## Ti3Rh6In2Sn (Immm)
DFT-PBEsol results
density of states within about 0.4 eV of the Fermi energy: 0.453 states/eV per atom
modulus of rigidity (Hill average): 82.34 GPa
E_Hill: 217.5 GPa
VRH Poisson's ratio: 0.321
longitudinal sound velocity v_l (polycrystalline): 5.566 km/s
S-wave velocity of the polycrystalline material: 2.859 km/s

## Ag2CaSe4 (I41/a, #88), external pressure of 3 GPa
DFT-PBEsol results
density of states within about 0.4 eV of the Fermi energy: 0.332 states/eV per atom

## Al3Ni2Cr (P4/mmm, #123)
DFT-r2SCAN results
remark: not the ground state
density of states within about 0.4 eV of the Fermi energy: 0.473 states/eV per atom
largest single-site spin moment (m_max): 2.743 μ_B

## Mo2NbZrSi2 (Pmn21, #31)
DFT-PBEsol results
density of states within about 0.4 eV of the Fermi energy: 0.600 states/eV per atom
modulus of rigidity (Hill average): 108.7 GPa
E_Hill: 277.9 GPa
VRH Poisson's ratio: 0.278
longitudinal sound velocity v_l (polycrystalline): 6.844 km/s
S-wave velocity of the polycrystalline material: 3.794 km/s